DFT results

We ran r2SCAN+rVV10 on tetragonal (P42/nmc) Hf0.5Zr0.5O2 with Lu on 6.25% of the cation sites and compensating vacancies on 1.56% of the O sites (clamped to the polar phase's (001) plane at +2% biaxial strain, in its own lowest orientation, one quasi-random Hf15Zr15Lu2O63 cell) (remark: the tetragonal cell is distorted, and is tetragonal only on average) and found that its unit-cell volume per cation site is 35.10 Å^3 and its σ$_∥$ (mean in-plane stress, tensile positive) is 0.0 GPa.

We ran r2SCAN+rVV10 on polar orthorhombic (Pca21) ZrO2 with N on 3.12% of the anion sites and compensating vacancies on 1.56% of the O sites (stress-free, Zr32O61N2 cell, uniform polarization reversal with oxygen crossing the cation planes, through Pbcm) and found that its cell volume per cation at the saddle point is 33.36 Å^3 and its calculated bandgap energy (at the transition state) is 3.1 eV.

We ran r2SCAN+rVV10 on antipolar orthorhombic (Pbca) ZrO2 with Ni on 3.12% of the cation sites and compensating vacancies on 1.56% of the O sites (stress-free, one quasi-random Zr31NiO63 cell) and found that its unit-cell volume per cation site is 33.64 Å^3 and its total magnetization of the cell, spin only, initialized ferromagnetically is 2 μ_B.

We ran r2SCAN+rVV10 on polar orthorhombic (space group No. 29) ZrO$_2$ co-substituted with Y (3.12% of cation sites) and Sc (3.12% of cation sites) plus compensating O-site vacancies (1.56% of O sites) (stress-free, single Zr$_{30}$YScO$_{63}$ special quasirandom structure, collective polarization reversal through the nonpolar tetragonal intermediate) and found that its cell volume per cation at the saddle point is 34.05 Å^3 and its calculated bandgap energy (at the transition state) is 4.1 eV.

When wurtzite GaN alloyed with Dy at 8.33% of the cation sites (fully relaxed Ga$_{44}$Dy$_4$N$_{48}$ supercell, one special quasi-random structure) is calculated with r2SCAN+rVV10, the unit-cell volume per cation site is 23.57 Å^3, the unit-cell c/a ratio is 1.614 and the average internal parameter u is 0.3792.

We ran r2SCAN+rVV10 on polar orthorhombic (Pca21) HfO2 with Co on 3.12% of the cation sites and compensating vacancies on 1.56% of the O sites (stress-free, one quasi-random Hf31CoO63 cell, lowest unconstrained path found for polarization reversal in 32 formula units) and found that its cell volume per cation at the saddle point is 32.83 Å^3 and its calculated bandgap energy (at the transition state) is 2.1 eV.

When aluminum-doped Hf$_{0.5}$Zr$_{0.5}$O$_2$ in the polar Pca2_1 phase, Al on 6.25% of cation sites with compensating V_O on 1.56% of O sites ((001)-oriented film at 0% epitaxial strain, biaxial, one Hf$_{15}$Zr$_{15}$Al$_2$O$_{63}$ special quasirandom structure, uniform switching through the Pbcm phase, oxygen ions passing through the cation planes) is calculated with r2SCAN+rVV10, the cell volume per cation at the saddle point is 32.55 Å^3 and the calculated bandgap energy (at the transition state) is 3.8 eV.

We ran r2SCAN+rVV10 on Na-doped wurtzite Zn$_{0.67}$Mg$_{0.33}$O with 4.17% cation substitution and compensating O vacancies on 2.08% of O sites (stress-free, single Zn$_{30}$Mg$_{16}$Na$_2$O$_{47}$ special quasirandom structure, collective polarization reversal through the hexagonal-BN-like intermediate) and found that its cell volume per cation at the saddle point is 22.90 Å^3, its saddle-point c/a ratio is 1.356 and its calculated bandgap energy (at the transition state) is 1.9 eV.

We ran r2SCAN+rVV10 on HfO$_2$ in the tetragonal P42/nmc phase with 3.12% silicon and 3.12% tin substitution on the cation sublattice (fully relaxed Hf$_{30}$SiSnO$_{64}$ supercell, one special quasi-random structure) (remark: the tetragonal cell is distorted, and is tetragonal only on average) and found that its unit-cell volume per cation site is 33.10 Å^3.

We ran r2SCAN+rVV10 on aluminum-doped HfO$_2$ in the polar Pca2_1 phase, Al on 6.25% of cation sites with compensating V_O on 1.56% of O sites (uniform switching with polar-spacer interchange, (111) film, ε$_{biax}$ = +1%, one quasirandom Hf$_{30}$Al$_2$O$_{63}$ cell) and found that its cell volume per cation at the saddle point is 34.48 Å^3 and its calculated bandgap energy (at the transition state) is 4.3 eV.

When strontium-doped HfO$_2$ in the polar Pca2_1 phase, Sr on 3.12% of cation sites with compensating V_O on 1.56% of O sites ((111) film, ε$_{xx}$ = ε$_{yy}$ = -1%, single SQS cell (Hf$_{31}$SrO$_{63}$)) is calculated with r2SCAN+rVV10, the unit-cell volume per cation site is 32.97 Å^3, the mean anion polar displacement (fluorite reference) is 0.289 Å and the σ$_∥$ (mean in-plane stress, tensile positive) is -4.0 GPa.

When polar orthorhombic (space group No. 29) ZrO$_2$ co-substituted with Gd (6.25% of cation sites) and Si (3.12% of cation sites) plus compensating O-site vacancies (1.56% of O sites) (fully relaxed Zr$_{29}$Gd$_2$SiO$_{63}$ supercell, one special quasi-random structure) is calculated with r2SCAN+rVV10, the unit-cell volume per cation site is 34.24 Å^3 and the mean anion polar displacement (fluorite reference) is 0.241 Å.

We ran r2SCAN+rVV10 on polar o-ZrO$_2$ with 6.25% of the cations replaced by Ge ((001)-oriented film at -1% epitaxial strain, biaxial, one Zr$_{30}$Ge$_2$O$_{64}$ special quasirandom structure, uniform switching through the Pbcm phase, oxygen ions passing through the cation planes) and found that its cell volume per cation at the saddle point is 32.64 Å^3 and its calculated bandgap energy (at the transition state) is 4.1 eV.

When zinc-blende-type AlN alloyed with Ca and Ta at cation fractions of 16.7% and 8.33%, respectively (fully relaxed Al$_{36}$Ca$_8$Ta$_4$N$_{48}$ supercell, one special quasi-random structure) is calculated with r2SCAN+rVV10, the unit-cell volume per cation site is 23.37 Å^3.

We ran r2SCAN+rVV10 on layered hexagonal AlN (layers constrained to be planar) with 16.7% of all cations replaced by In, exclusively in alternate basal planes (fully relaxed Al$_{40}$In$_8$N$_{48}$ supercell) and found that its unit-cell volume per cation site is 21.17 Å^3 and its unit-cell c/a ratio is 1.286.

We ran r2SCAN+rVV10 on HfO$_2$ in the tetragonal P42/nmc phase with 6.25% lanthanum and 6.25% tantalum substitution on the cation sublattice (in-plane lattice fixed to the polar phase's (001) plane at 0% biaxial strain, most stable orientation of this phase, one Hf$_{28}$La$_2$Ta$_2$O$_{64}$ special quasirandom structure) (remark: the tetragonal cell is distorted, and is tetragonal only on average) and found that its unit-cell volume per cation site is 33.90 Å^3 and its σ$_∥$ (mean in-plane stress, tensile positive) is -1.6 GPa.